{"compound": "spinel MgY2Se4", "system": "temperature: 300", "method": "Boltzmann equation in PET-MAD, on a structure that the potential relaxed and DFT didn't", "mean lattice thermal conductivity at 300 K by the Boltzmann equation in a learned potential [W/(m K)]": 5.80, "lattice thermal conductivity in its best direction at 300 K by the Boltzmann equation in a learned potential [W/(m K)]": 5.80, "lattice thermal conductivity in its worst direction at 300 K by the Boltzmann equation in a learned potential [W/(m K)]": 5.80, "ratio of the best direction's lattice thermal conductivity to the worst's at 300 K by the Boltzmann equation in a learned potential": 1.00, "mean lattice thermal conductivity with one isotope of each element at 300 K by the Boltzmann equation in a learned potential [W/(m K)]": 5.91, "mean width of the phonons, as a share of their frequency, at 300 K by the Boltzmann equation in a learned potential [%]": 0.97}
{"compound": "trigonal PbLi2F6", "space_group": "P-31m, No. 162", "method": "PBE0", "electronic permittivity": 2.30, "lowest optical vibration at Γ [cm⁻¹]": 146, "highest vibration at Γ, with the longitudinal shift [cm⁻¹]": 569}
{"compound": "hexagonal Al3NiSc3Ge2", "space_group": "P-62m, No. 189", "method": "DFT (r2SCAN)", "bulk modulus [GPa]": 108}
{"compound": "trigonal LaSrNaBr6", "space_group": "P3, No. 143", "system": "wavelength: 193, thickness: 1000, diameter: 30, bias: 2, gap: HSE06, bands: hse06", "method": "HSE06, with r2SCAN's spin-orbit correction", "computed band gap in the photodiode [eV]": 4.97}
{"compound": "monoclinic NbInO4", "space_group": "P2/c, No. 13", "method": "hybrid DFT (HSE06)", "computed least direct gap [eV]": 4.95}
{"compound": "trigonal PbS2", "space_group": "P-3m1, No. 164", "method": "strained cells' stresses (r2SCAN+rVV10)", "longitudinal modulus, as AMSET was given it [GPa]": 54}
{"compound": "Ho5Tl2Sb2", "space_group": "Cmce", "method": "DFT (r2SCAN)", "formation energy [eV per atom]": -0.88}
{"compound": "oP10-CrB4", "method": "DFT (r2SCAN)", "formation energy [eV per atom]": -0.27}
{"compound": "monoclinic La5S7", "space_group": "C2/m, No. 12", "method": "r2SCAN, from the optical spectrum", "plasma energy of the free electrons [eV]": 1.83}
{"compound": "GaNb2C MAX phase", "method": "r2SCAN, from the Fermi surface", "mean plasma frequency [eV]": 4.52}
{"compound": "orthorhombic Sn3Pd5Ba", "space_group": "Cmcm, No. 63", "method": "phonons alone in r2SCAN, at 300 K", "mean free path of electrons at 300 K in r2SCAN [nm]": 5.5}
{"compound": "triclinic W5Ag4O17", "space_group": "P-1, No. 2", "method": "hybrid DFT (HSE06)", "computed least direct gap [eV]": 3.63, "density [g/cm³]": 7.14, "energy above competing phases [meV/atom]": 15}
{"compound": "cubic ZnCo7N2", "space_group": "Fm-3m, No. 225", "method": "DFT (r2SCAN)", "formation energy [eV per atom]": 0.01}
{"compound": "orthorhombic CuGeAsS", "space_group": "Pmn2_1, No. 31", "method": "hybrid DFT (HSE06)", "net magnetic moment [μB per atom]": 0.00}
{"compound": "hexagonal ZrHf2N", "space_group": "P6_3/mmc, No. 194", "system": "(10-10) surface plane", "method": "DFT (r2SCAN)", "surface energy [J/m²]": 1.84}
{"compound": "tetragonal In3Rh4Sc", "space_group": "I4/mmm, No. 139", "method": "r2SCAN+rVV10", "shear modulus [GPa]": 65, "Young's modulus [GPa]": 174}
{"compound": "hexagonal ZnCu6Ge", "space_group": "P-6m2, No. 187", "method": "DFT (r2SCAN)", "formation energy [eV per atom]": -0.03}
{"compound": "Mo3Zn2N", "space_group": "P4132", "method": "DFT (r2SCAN)", "remark": "without scattering by electrons; metallic, and in good metals electrons carry most of the heat; the lattice part leaves out scattering by electrons, so may be too high", "lattice thermal conductivity along a at 300 K by the Boltzmann equation in r2SCAN [W/(m K)]": 3.55, "lattice thermal conductivity along b at 300 K by the Boltzmann equation in r2SCAN [W/(m K)]": 3.55, "lattice thermal conductivity along c at 300 K by the Boltzmann equation in r2SCAN [W/(m K)]": 3.55, "mean lattice thermal conductivity with one isotope of each element at 300 K by the Boltzmann equation in r2SCAN [W/(m K)]": 3.67, "lattice thermal conductivity in its best direction at 300 K by the Boltzmann equation in r2SCAN [W/(m K)]": 3.55}
{"compound": "tetragonal Hf3Se2", "space_group": "I4/mmm, No. 139", "method": "r2SCAN+rVV10", "shear modulus [GPa]": 51, "Young's modulus [GPa]": 124}
{"compound": "orthorhombic TiCdLi2O4", "space_group": "Pmn2_1, No. 31", "system": "temperature: 300, grain: 20", "method": "DFT (r2SCAN)", "lattice thermal conductivity along c at 300 K by the Boltzmann equation in r2SCAN [W/(m K)]": 5.71}
{"compound": "trigonal Ca2SrO3", "space_group": "P-3m1, No. 164", "method": "DFT (r2SCAN)", "density [g/cm³]": 4.02, "energy above competing phases [meV/atom]": 25, "cohesive energy [eV/atom]": 5.53}
{"compound": "La6N5", "space_group": "C2/m", "system": "(131) surface", "method": "DFT (r2SCAN)", "surface energy [J/m²]": 0.64}
{"compound": "monoclinic AlBa2", "space_group": "C2/m, No. 12", "method": "DFT (r2SCAN)", "volume [Å³ per atom]": 48.3}
{"compound": "Sr3Al2As4", "space_group": "C2/c", "method": "r2SCANh", "volume [Å³ per atom]": 26.9}